Simulation summary

compound, space group, system, theory, Bader charge of Be (ground state) [e], change in the Bader charge of Be (from the perfect crystal) [e]
wurtzite BeO, "P63mc, no. 186", "oxygen–beryllium divacancy, charge 0, atom: Be with 4 O at 1.56 to 1.70 Å, 2.6 Å from the defect", r2SCAN, 1.72, 0.00